Computed values

At the harmonic transition-state theory on RPBE//rev-vdW-DF2 level, the reaction Ru(tmm)(CO)3* + O* → Ru(CO)3* + CH2C(CH2)CH2O* on Ru(0001) precovered with 5.0 O per nm² (1.59 nm² cell, tmm: trimethylenemethane) (remark: the barrier may be too low, as DFT didn't follow the whole path; DFT didn't follow the whole path; the saddle is mainly another motion than the bond's breaking; may be too fast, as any rise to the separated fragments isn't counted) shows a common logarithm of the rate constant of the forward reaction in s⁻¹ per site, at 200 °C and unit coverages of -5.5, a common logarithm of the rate constant of the forward reaction in s⁻¹ per site, at 300 °C and unit coverages of -2.4 and a common logarithm of the rate constant of the forward reaction in s⁻¹ per site, at 400 °C and unit coverages of -0.2.
According to harmonic transition-state theory on RPBE//rev-vdW-DF2, the reaction Al(C2H5)3* → Al(C2H5)2* + C2H5* on Al-terminated θ-CuAl2(001) precovered with 6.2 C2H5 per nm² (1.46 nm² cell) (remark: the surface itself rearranges; the layer rearranges into a higher form than its reference, and a lower one may exist; may be too fast, as any rise to the separated fragments isn't counted; the reactant is unbound in this method, so this means little) has a 200 °C forward rate constant, log10(k/s⁻¹) of -39.4, a 300 °C forward rate constant, log10(k/s⁻¹) of -31.0 and a 400 °C forward rate constant, log10(k/s⁻¹) of -25.1.
According to harmonic transition-state theory on optB88-vdW//rev-vdW-DF2, the reaction Rh(EtCp)(CO)2* + O* → Rh(cyclo[C(CHCH3)CHCHCHCH])(CO)2* + OH* on Rh(111) (remark: the same calculation in rev-vdW-DF2 missed its lab check on barriers; the barrier may be too low, as DFT didn't follow the whole path) has a common logarithm of the rate constant of the forward reaction in s⁻¹ per site, at 200 °C and unit coverages of 4.2, a common logarithm of the rate constant of the forward reaction in s⁻¹ per site, at 300 °C and unit coverages of 5.8 and a common logarithm of the rate constant of the forward reaction in s⁻¹ per site, at 400 °C and unit coverages of 6.9.
According to harmonic transition-state theory on optB88-vdW//rev-vdW-DF2, the reaction (EtCp)* → cyclo[C(CHCH3)CHCHCHCH]* + H* on Ir(211) (remark: the same calculation in rev-vdW-DF2 missed its lab check on barriers; the barrier may be too low, as DFT didn't follow the whole path) has a 200 °C forward rate constant, log10(k/s⁻¹) of 10.1, a 300 °C forward rate constant, log10(k/s⁻¹) of 10.6, a 400 °C forward rate constant, log10(k/s⁻¹) of 10.9 and a log10 of the reverse rate coefficient in s⁻¹ per surface site at 300 °C, for unit coverages of the reacting species of 5.7.
At the harmonic transition-state theory on optB88-vdW//rev-vdW-DF2 level, the reaction WCl5* + AlH3* → AlH3Cl* + WCl4* on W(110) (remark: the same calculation in rev-vdW-DF2 missed its lab check on barriers; the barrier may be far too high, as the path may not begin at the reactant's lowest pose; only an estimate, as no saddle converged) shows a common logarithm of the rate constant of the forward reaction in s⁻¹ per site, at 200 °C and unit coverages of -1.5, a common logarithm of the rate constant of the forward reaction in s⁻¹ per site, at 300 °C and unit coverages of 1.0, a common logarithm of the rate constant of the forward reaction in s⁻¹ per site, at 400 °C and unit coverages of 2.7 and a log10 of the reverse rate coefficient in s⁻¹ per surface site at 300 °C, for unit coverages of the reacting species of -6.2.
According to harmonic transition-state theory on RPBE//rev-vdW-DF2, CH2OH(ads) → CHOH(ads) + H(ads) on Si-terminated PtSi(011) (axes b < a < c) (remark: the barrier may be too low, as DFT didn't follow the whole path) has a 200 °C forward rate constant, log10(k/s⁻¹) of -1.5, a 300 °C forward rate constant, log10(k/s⁻¹) of 1.0, a 400 °C forward rate constant, log10(k/s⁻¹) of 2.7 and a log10 of the reverse rate coefficient in s⁻¹ per surface site at 300 °C, for unit coverages of the reacting species of 4.5.
According to harmonic transition-state theory on optB88-vdW//rev-vdW-DF2, the reaction Ni(CH2CHCH2)(Cp)* → Ni(CH2CHCH2)* + (Cp)* on Al/Ni-terminated NiAl(110) precovered with 12.8 Al per nm² (surface cell area 0.94 nm²) (remark: the same calculation in rev-vdW-DF2 missed its lab check on clean surfaces' barriers; DFT didn't follow the whole path) has a 200 °C forward rate constant, log10(k/s⁻¹) of 8.7, a 300 °C forward rate constant, log10(k/s⁻¹) of 9.5, a 400 °C forward rate constant, log10(k/s⁻¹) of 10.0 and a log10 of the reaction probability per incident gas molecule at 300 °C of -0.7.
According to harmonic transition-state theory on optB88-vdW//rev-vdW-DF2, the decomposition of adsorbed SiIN(CH3)2 to adsorbed SiN(CH3)2 and adsorbed I on the silicon-terminated (10-11) face of hexagonal MoSi2 (remark: the same calculation in rev-vdW-DF2 missed its lab check on barriers; the saddle has no imaginary mode on a rigid slab) has a 200 °C forward rate constant, log10(k/s⁻¹) of 8.5, a 300 °C forward rate constant, log10(k/s⁻¹) of 9.3 and a 400 °C forward rate constant, log10(k/s⁻¹) of 9.9.
According to harmonic transition-state theory on RPBE//rev-vdW-DF2, *SiClF3 → *SiClF2 + *F on Mo3Si(110) (Si-terminated) (remark: the reactant is unbound in this method, so this means little) has a 200 °C forward rate constant, log10(k/s⁻¹) of 0.6, a 300 °C forward rate constant, log10(k/s⁻¹) of 2.6 and a 400 °C forward rate constant, log10(k/s⁻¹) of 3.9.
At the harmonic transition-state theory on optB88-vdW//rev-vdW-DF2 level, breakdown of Al(C2H5)2Cl already adsorbed on Al/Ir-terminated IrAl(110) into Al(C2H5)Cl* and C2H5* (remark: the same calculation in rev-vdW-DF2 missed its lab check on barriers) shows a 200 °C forward rate constant, log10(k/s⁻¹) of 12.1, a 300 °C forward rate constant, log10(k/s⁻¹) of 12.2, a 400 °C forward rate constant, log10(k/s⁻¹) of 12.2, a log10 of the reverse rate coefficient in s⁻¹ per surface site at 300 °C, for unit coverages of the reacting species of 8.4 and a log10 of the reaction probability per incident gas molecule at 300 °C of 0.0.
According to harmonic transition-state theory on r2SCAN+rVV10//rev-vdW-DF2, the reaction H2* → 2 H* on Mo/N-terminated β-Mo2N(001) (remark: the same calculation in rev-vdW-DF2 missed its lab check on barriers) has a 200 °C forward rate constant, log10(k/s⁻¹) of 12.5, a 300 °C forward rate constant, log10(k/s⁻¹) of 12.7, a 400 °C forward rate constant, log10(k/s⁻¹) of 12.8, a log10 of the reverse rate coefficient in s⁻¹ per surface site at 300 °C, for unit coverages of the reacting species of 8.7 and a log10 of the reaction probability per incident gas molecule at 300 °C of 0.0.
According to harmonic transition-state theory on rev-vdW-DF2, the reaction SiCH3* → CH3* + Si* on Si-terminated tetragonal WSi2(112) (remark: this method missed its lab check on barriers) has a 200 °C forward rate constant, log10(k/s⁻¹) of 1.8, a 300 °C forward rate constant, log10(k/s⁻¹) of 3.7, a 400 °C forward rate constant, log10(k/s⁻¹) of 5.1 and a log10 of the reverse rate coefficient in s⁻¹ per surface site at 300 °C, for unit coverages of the reacting species of -0.4.
At the harmonic transition-state theory on optB88-vdW//rev-vdW-DF2 level, the reaction Si2Cl6* → SiCl2SiCl3* + Cl* on Si-terminated NbSi2(10-12) (remark: the same calculation in rev-vdW-DF2 missed its lab check on barriers) shows a 200 °C forward rate constant, log10(k/s⁻¹) of 8.7, a 300 °C forward rate constant, log10(k/s⁻¹) of 9.3, a 400 °C forward rate constant, log10(k/s⁻¹) of 9.7, a log10 of the reverse rate coefficient in s⁻¹ per surface site at 300 °C, for unit coverages of the reacting species of -1.4 and a log10 of the reaction probability per incident gas molecule at 300 °C of -2.3.
According to harmonic transition-state theory on r2SCAN+rVV10//rev-vdW-DF2, the reaction SiI3OCH3* → CH3O* + SiI3* on Si-terminated TaSi2(10-12) (remark: the same calculation in rev-vdW-DF2 missed its lab check on barriers; the path may rise further; only an estimate, as no saddle converged; further bonds break past the saddle) has a 200 °C forward rate constant, log10(k/s⁻¹) of 7.7, a 300 °C forward rate constant, log10(k/s⁻¹) of 8.4, a 400 °C forward rate constant, log10(k/s⁻¹) of 9.0, a log10 of the reverse rate coefficient in s⁻¹ per surface site at 300 °C, for unit coverages of the reacting species of -2.8 and a log10 of the reaction probability per incident gas molecule at 300 °C of -4.0.
According to harmonic transition-state theory on r2SCAN+rVV10//rev-vdW-DF2, the reaction O2* → 2 O* on Si-terminated Mo5Si3(110) (remark: the same calculation in rev-vdW-DF2 missed its lab check on barriers; it probably has a faster way to split) has a 200 °C forward rate constant, log10(k/s⁻¹) of 12.4, a 300 °C forward rate constant, log10(k/s⁻¹) of 12.5, a 400 °C forward rate constant, log10(k/s⁻¹) of 12.7, a log10 of the reverse rate coefficient in s⁻¹ per surface site at 300 °C, for unit coverages of the reacting species of -27.5 and a log10 of the reaction probability per incident gas molecule at 300 °C of 0.0.
At the harmonic transition-state theory on r2SCAN+rVV10//rev-vdW-DF2 level, the reaction TiCpCl3* → TiCpCl2* + Cl* on Si-terminated C49-TiSi2(021) (axes a < c < b) (remark: the same calculation in rev-vdW-DF2 missed its lab check on barriers; DFT didn't follow the whole path) shows a 200 °C forward rate constant, log10(k/s⁻¹) of 10.2, a 300 °C forward rate constant, log10(k/s⁻¹) of 10.6, a 400 °C forward rate constant, log10(k/s⁻¹) of 10.8 and a log10 of the reaction probability per incident gas molecule at 300 °C of -0.7.
According to harmonic transition-state theory on rev-vdW-DF2, the reaction MoF2* + H* → MoF* + HF* on Mo(321) (remark: this method missed its lab check on barriers; the path may rise further; only an estimate, as no saddle converged) has a common logarithm of the rate constant of the forward reaction in s⁻¹ per site, at 200 °C and unit coverages of -9.7, a common logarithm of the rate constant of the forward reaction in s⁻¹ per site, at 300 °C and unit coverages of -5.9, a common logarithm of the rate constant of the forward reaction in s⁻¹ per site, at 400 °C and unit coverages of -3.2 and a log10 of the reverse rate coefficient in s⁻¹ per surface site at 300 °C, for unit coverages of the reacting species of 6.0.
According to harmonic transition-state theory on RPBE//rev-vdW-DF2, NiSi2(111), Si-terminated: cyclo[CCCHCHCH]* → CCHCHCHC* has a 200 °C forward rate constant, log10(k/s⁻¹) of -12.7, a 300 °C forward rate constant, log10(k/s⁻¹) of -8.0 and a 400 °C forward rate constant, log10(k/s⁻¹) of -4.8.
At the harmonic transition-state theory on optB88-vdW//rev-vdW-DF2 level, the CH2C(C)CH* ⟶ CH2CC* + CH* dissociation on the mixed Ru/Si-terminated (110) facet of RuSi (CsCl type) (remark: the same calculation in rev-vdW-DF2 missed its lab check on barriers) shows a 200 °C forward rate constant, log10(k/s⁻¹) of 5.6, a 300 °C forward rate constant, log10(k/s⁻¹) of 7.1, a 400 °C forward rate constant, log10(k/s⁻¹) of 8.2 and a log10 of the reverse rate coefficient in s⁻¹ per surface site at 300 °C, for unit coverages of the reacting species of 6.4.
At the harmonic transition-state theory on rev-vdW-DF2 level, the Ta(CH3NCH2)* ⟶ Ta* + CH3NCH2* dissociation on the Al-terminated (110) facet of Al3Ta (remark: this method missed its lab check on barriers) shows a 200 °C forward rate constant, log10(k/s⁻¹) of -3.2, a 300 °C forward rate constant, log10(k/s⁻¹) of -0.2, a 400 °C forward rate constant, log10(k/s⁻¹) of 1.9 and a log10 of the reverse rate coefficient in s⁻¹ per surface site at 300 °C, for unit coverages of the reacting species of 9.6.
According to harmonic transition-state theory on RPBE//rev-vdW-DF2, the formation of Ir* and Cl* from IrCl* on the Si-terminated IrSi(011) slab (bulk lattice parameters b < a < c) has a 200 °C forward rate constant, log10(k/s⁻¹) of 8.4, a 300 °C forward rate constant, log10(k/s⁻¹) of 9.1, a 400 °C forward rate constant, log10(k/s⁻¹) of 9.5 and a log10 of the reverse rate coefficient in s⁻¹ per surface site at 300 °C, for unit coverages of the reacting species of 9.3.
According to harmonic transition-state theory on optB88-vdW//rev-vdW-DF2, the dissociation of adsorbed C2H2 into adsorbed CHC and H on the Al/Rh-terminated RhAl(110) surface (remark: the same calculation in rev-vdW-DF2 missed its lab check on barriers) has a 200 °C forward rate constant, log10(k/s⁻¹) of -0.9, a 300 °C forward rate constant, log10(k/s⁻¹) of 1.8, a 400 °C forward rate constant, log10(k/s⁻¹) of 3.7, a log10 of the reverse rate coefficient in s⁻¹ per surface site at 300 °C, for unit coverages of the reacting species of 4.3 and a log10 of the reaction probability per incident gas molecule at 300 °C of 0.0.
According to harmonic transition-state theory on r2SCAN+rVV10//rev-vdW-DF2, Al(CH3CH(CH2)CH3)2(acac)* → Al(CH3CH(CH2)CH3)(acac)* + CH3CH(CH2)CH3* on the Al/Sc-terminated Al3Sc(111) surface (acac: acetylacetonate) (remark: the same calculation in rev-vdW-DF2 missed its lab check on barriers) has a 200 °C forward rate constant, log10(k/s⁻¹) of 0.2, a 300 °C forward rate constant, log10(k/s⁻¹) of 2.5, a 400 °C forward rate constant, log10(k/s⁻¹) of 4.1, a log10 of the reverse rate coefficient in s⁻¹ per surface site at 300 °C, for unit coverages of the reacting species of -0.7 and a log10 of the reaction probability per incident gas molecule at 300 °C of -3.2.
According to harmonic transition-state theory on r2SCAN+rVV10//rev-vdW-DF2, the reaction Ni(dmap)* + O* → Ni(CH3N(CH3)CH2C(CH3)O)* + OH* on Ni(111) (dmap: 1-dimethylamino-2-propoxide) (remark: the same calculation in rev-vdW-DF2 missed its lab check on barriers) has a common logarithm of the rate constant of the forward reaction in s⁻¹ per site, at 200 °C and unit coverages of 3.0, a common logarithm of the rate constant of the forward reaction in s⁻¹ per site, at 300 °C and unit coverages of 4.8, a common logarithm of the rate constant of the forward reaction in s⁻¹ per site, at 400 °C and unit coverages of 6.1 and a log10 of the reverse rate coefficient in s⁻¹ per surface site at 300 °C, for unit coverages of the reacting species of 6.2.
According to harmonic transition-state theory on rev-vdW-DF2, CH3O* dissociation to HCHO* and H* on NiSi(010) with mixed Ni/Si termination (indexed with b < a < c) (remark: this method missed its lab check on barriers) has a 200 °C forward rate constant, log10(k/s⁻¹) of 0.8, a 300 °C forward rate constant, log10(k/s⁻¹) of 2.6, a 400 °C forward rate constant, log10(k/s⁻¹) of 4.0 and a log10 of the reverse rate coefficient in s⁻¹ per surface site at 300 °C, for unit coverages of the reacting species of 0.4.
At the harmonic transition-state theory on RPBE//rev-vdW-DF2 level, the elementary step SiI2* + * → SiI* + I* on Cu(111) (remark: no saddle was found on the path) shows a 200 °C forward rate constant, log10(k/s⁻¹) of 13.0, a 300 °C forward rate constant, log10(k/s⁻¹) of 13.1, a 400 °C forward rate constant, log10(k/s⁻¹) of 13.1, a log10 of the reverse rate coefficient in s⁻¹ per surface site at 300 °C, for unit coverages of the reacting species of 9.3 and a log10 of the reaction probability per incident gas molecule at 300 °C of 0.0.
At the harmonic transition-state theory on rev-vdW-DF2 level, the fragmentation CHNH2(a) → NH2(a) + CH(a) on (10-11)-oriented ε-TaN with nitrogen termination (remark: this method missed its lab check on barriers) shows a 200 °C forward rate constant, log10(k/s⁻¹) of 9.4, a 300 °C forward rate constant, log10(k/s⁻¹) of 10.1, a 400 °C forward rate constant, log10(k/s⁻¹) of 10.6 and a log10 of the reverse rate coefficient in s⁻¹ per surface site at 300 °C, for unit coverages of the reacting species of -3.9.
At the harmonic transition-state theory on RPBE//rev-vdW-DF2 level, the reaction star-C4* → CCC* + C* on Ni-terminated δ-Ni2Si(100) (axes b < a < c) (star-C4: three bare carbon atoms around a fourth) (remark: the surface itself rearranges) shows a 200 °C forward rate constant, log10(k/s⁻¹) of 4.7, a 300 °C forward rate constant, log10(k/s⁻¹) of 6.2 and a 400 °C forward rate constant, log10(k/s⁻¹) of 7.3.
According to harmonic transition-state theory on RPBE//rev-vdW-DF2, SiF3N(CH3)2(ads) → N(CH3)2(ads) + SiF3(ads) on CoSi2(111) with Si termination (remark: only an estimate, as no saddle converged; the reactant is unbound in this method, so this means little) has a 200 °C forward rate constant, log10(k/s⁻¹) of -3.9, a 300 °C forward rate constant, log10(k/s⁻¹) of -1.3 and a 400 °C forward rate constant, log10(k/s⁻¹) of 0.5.
At the harmonic transition-state theory on rev-vdW-DF2 level, the reaction Ru(dmbd)(CO)3* → Ru(CO)3* + dmbd* on Al-terminated RuAl(100) (dmbd: 2,3-dimethylbutadiene) (remark: this method missed its lab check on barriers; DFT didn't follow the whole path) shows a 200 °C forward rate constant, log10(k/s⁻¹) of 9.1, a 300 °C forward rate constant, log10(k/s⁻¹) of 9.8, a 400 °C forward rate constant, log10(k/s⁻¹) of 10.3, a log10 of the reverse rate coefficient in s⁻¹ per surface site at 300 °C, for unit coverages of the reacting species of -15.8 and a log10 of the reaction probability per incident gas molecule at 300 °C of 0.0.
At the harmonic transition-state theory on RPBE//rev-vdW-DF2 level, the reaction C2H5* → CH3* + CH2* on Si-terminated MnP-type RhSi(011) (axes b < a < c) shows a 200 °C forward rate constant, log10(k/s⁻¹) of -12.1, a 300 °C forward rate constant, log10(k/s⁻¹) of -7.7, a 400 °C forward rate constant, log10(k/s⁻¹) of -4.7 and a log10 of the reverse rate coefficient in s⁻¹ per surface site at 300 °C, for unit coverages of the reacting species of -4.9.